First-principles data

r2SCAN predicts that CaNiGa [P4/nmm] has an ε″ (interband, 0.5 eV) of 41, an ε″ (interband, 0.75 eV) of 26, an ε″ (interband, 1 eV) of 27, an ε″ (interband, 1.25 eV) of 17, an ε″ (interband, 1.5 eV) of 16 and an ε″ (interband, 2 eV) of 11.
r2SCAN predicts that Au$_2$NiSc [I-4m2] has an ε″ (interband, 0.5 eV) of 6.7, an ε″ (interband, 0.75 eV) of 8.0, an ε″ (interband, 1 eV) of 11, an ε″ (interband, 1.25 eV) of 22, an ε″ (interband, 1.5 eV) of 27 and an ε″ (interband, 2 eV) of 27.
r2SCAN gives MnNi2Pd [P4/mmm] an ε″ (interband, 3 eV) of 17 and an ε″ (interband, 5 eV) of 5.2.
r2SCAN predicts that Cr$_3$Nb$_2$Si [R-3m] has an ε″ (interband, 3 eV) of 21 and an ε″ (interband, 5 eV) of 12.
r2SCAN gives Pd$_3$Nb [P6$_3$/mmc] an ε″ (interband, 0.5 eV) of 27, an ε″ (interband, 0.75 eV) of 21, an ε″ (interband, 1 eV) of 22, an ε″ (interband, 1.25 eV) of 34, an ε″ (interband, 1.5 eV) of 29 and an ε″ (interband, 2 eV) of 43.
r2SCAN predicts that IrUSi$_3$ [I4mm] has an ε″ (interband, 0.5 eV) of 62, an ε″ (interband, 0.75 eV) of 48, an ε″ (interband, 1 eV) of 27, an ε″ (interband, 1.25 eV) of 23, an ε″ (interband, 1.5 eV) of 21 and an ε″ (interband, 2 eV) of 21.
r2SCAN+rVV10 gives Y6ZnTe5 [C2/m] an ε″ (interband, 3 eV) of 5.0 and an ε″ (interband, 5 eV) of 8.0.
r2SCAN+rVV10 gives Sr3Sc2Bi4 [C2/m] an ε″ (interband, 0.5 eV) of 4.3, an ε″ (interband, 0.75 eV) of 4.1, an ε″ (interband, 1 eV) of 3.7, an ε″ (interband, 1.25 eV) of 8.6, an ε″ (interband, 1.5 eV) of 8.6 and an ε″ (interband, 2 eV) of 8.5.
r2SCAN gives Rh$_6$Sc$_2$C [Fm-3m] an ε″ (interband, 0.5 eV) of 54, an ε″ (interband, 0.75 eV) of 51, an ε″ (interband, 1 eV) of 37, an ε″ (interband, 1.25 eV) of 19, an ε″ (interband, 1.5 eV) of 20 and an ε″ (interband, 2 eV) of 21.
r2SCAN predicts that Sc5Re2C7 [Cmmm] has an ε″ (interband, 0.5 eV) of 25, an ε″ (interband, 0.75 eV) of 19, an ε″ (interband, 1 eV) of 17, an ε″ (interband, 1.25 eV) of 16, an ε″ (interband, 1.5 eV) of 15 and an ε″ (interband, 2 eV) of 15.
r2SCAN gives YPd3Cu2 [P6/mmm] an ε″ (interband, 3 eV) of 9.6 and an ε″ (interband, 5 eV) of 5.0.
r2SCAN gives ZnPd$_4$Y$_2$Ge$_3$ [P-4m2] an ε″ (interband, 0.5 eV) of 89, an ε″ (interband, 0.75 eV) of 46, an ε″ (interband, 1 eV) of 27, an ε″ (interband, 1.25 eV) of 18, an ε″ (interband, 1.5 eV) of 15 and an ε″ (interband, 2 eV) of 12.
r2SCAN predicts that Zr2Co3Ga [P63/mmc] has an ε″ (interband, 3 eV) of 15 and an ε″ (interband, 5 eV) of 8.1.
r2SCAN predicts that PtPd$_5$La$_2$ [Pbam] has an ε″ (interband, 0.5 eV) of 3.6, an ε″ (interband, 0.75 eV) of 1.1, an ε″ (interband, 1 eV) of 0.65, an ε″ (interband, 1.25 eV) of 0.45, an ε″ (interband, 1.5 eV) of 0.83 and an ε″ (interband, 2 eV) of 19.
r2SCAN gives Nb12PdGa3 [Pmmm] an ε″ (interband, 3 eV) of 20 and an ε″ (interband, 5 eV) of 11.
r2SCAN gives Ni$_2$SrGe$_2$ [P4/nmm] an ε″ (interband, 3 eV) of 6.9 and an ε″ (interband, 5 eV) of 7.1.
r2SCAN predicts that Sn$_3$AgCa$_4$ [P4/mmm] has an ε″ (interband, 0.5 eV) of 79, an ε″ (interband, 0.75 eV) of 42, an ε″ (interband, 1 eV) of 19, an ε″ (interband, 1.25 eV) of 12, an ε″ (interband, 1.5 eV) of 17 and an ε″ (interband, 2 eV) of 14.
r2SCAN predicts that CuPdBa$_3$ [P2$_1$/m] has an ε″ (interband, 3 eV) of 7.8 and an ε″ (interband, 5 eV) of 2.5.
r2SCAN predicts that GaRhSr [Pnma] has an ε″ (interband, 3 eV) of 9.0 and an ε″ (interband, 5 eV) of 4.1.
r2SCAN predicts that Al$_{13}$La$_4$ [C2/m] has an ε″ (interband, 0.5 eV) of 87, an ε″ (interband, 0.75 eV) of 63, an ε″ (interband, 1 eV) of 51, an ε″ (interband, 1.25 eV) of 45, an ε″ (interband, 1.5 eV) of 39 and an ε″ (interband, 2 eV) of 28.
r2SCAN predicts that Pd5Ag2Sn [I4/mmm] has an ε″ (interband, 3 eV) of 10 and an ε″ (interband, 5 eV) of 5.3.
r2SCAN gives Sn$_2$Sr [P-3m1] an ε″ (interband, 3 eV) of 23 and an ε″ (interband, 5 eV) of 5.5.
r2SCAN predicts that Au$_5$Pt$_5$Sr$_2$ [Pmmm] has an ε″ (interband, 0.5 eV) of 26, an ε″ (interband, 0.75 eV) of 19, an ε″ (interband, 1 eV) of 25, an ε″ (interband, 1.25 eV) of 35, an ε″ (interband, 1.5 eV) of 31 and an ε″ (interband, 2 eV) of 21.
r2SCAN gives BiZnMg$_{14}$ [P-6m2] an ε″ (interband, 3 eV) of 4.3 and an ε″ (interband, 5 eV) of 0.92.
r2SCAN gives Li2PtAl2 [R-3m] an ε″ (interband, 0.5 eV) of 15, an ε″ (interband, 0.75 eV) of 9.5, an ε″ (interband, 1 eV) of 14, an ε″ (interband, 1.25 eV) of 17, an ε″ (interband, 1.5 eV) of 11 and an ε″ (interband, 2 eV) of 6.8.
r2SCAN gives Mg3Rh4Bi [R-3m] an ε″ (interband, 0.5 eV) of 18, an ε″ (interband, 0.75 eV) of 27, an ε″ (interband, 1 eV) of 35, an ε″ (interband, 1.25 eV) of 31, an ε″ (interband, 1.5 eV) of 25 and an ε″ (interband, 2 eV) of 20.
r2SCAN gives In5Ga4Sn2 [C2/m] an ε″ (interband, 3 eV) of 8.2 and an ε″ (interband, 5 eV) of 1.9.
r2SCAN predicts that Ta$_5$GeSi$_2$ [I4/mcm] has an ε″ (interband, 3 eV) of 13 and an ε″ (interband, 5 eV) of 13.
r2SCAN predicts that Ag$_4$Cu$_2$Ca$_3$ [C2/m] has an ε″ (interband, 3 eV) of 4.8 and an ε″ (interband, 5 eV) of 2.9.
r2SCAN predicts that SnZnPdRh [F-43m] has an ε″ (interband, 0.5 eV) of 39, an ε″ (interband, 0.75 eV) of 11, an ε″ (interband, 1 eV) of 5.0, an ε″ (interband, 1.25 eV) of 4.9, an ε″ (interband, 1.5 eV) of 6.0 and an ε″ (interband, 2 eV) of 7.4.
r2SCAN gives RhIrPt2 [P4/nmm] an ε″ (interband, 0.5 eV) of 241, an ε″ (interband, 0.75 eV) of 127, an ε″ (interband, 1 eV) of 74, an ε″ (interband, 1.25 eV) of 48, an ε″ (interband, 1.5 eV) of 37 and an ε″ (interband, 2 eV) of 28.
r2SCAN gives PtPdRhMo [P4mm] an ε″ (interband, 0.5 eV) of 107, an ε″ (interband, 0.75 eV) of 73, an ε″ (interband, 1 eV) of 50, an ε″ (interband, 1.25 eV) of 44, an ε″ (interband, 1.5 eV) of 37 and an ε″ (interband, 2 eV) of 36.